DFT results

formula, space group, theory, result
A15 trivanadium silicide, "Pm-3n, cubic", r2SCAN, V-projected mean phonon frequency 210 cm-1; Si-projected mean phonon frequency 315 cm-1
Ag1 Cd1 Cu1 Se4 Si1, "I-4, tetragonal", r2SCAN, average electronic permittivity εel 8.09
half-Heusler TmPtSb, -, r2SCAN, per-axis rms displacement of Tm atoms from equilibrium at 298 K 0.070 Å; per-axis rms displacement of Pt atoms from equilibrium at 298 K 0.077 Å; per-axis rms displacement of Sb atoms from equilibrium at 298 K 0.069 Å
Ca1 O12 S3 Ti1, "R3c, rhombohedral", r2SCAN, Fröhlich coupling constant α for electrons 9.30; Fröhlich electron-phonon coupling parameter for holes 10.2; mean longitudinal optical phonon energy 79 meV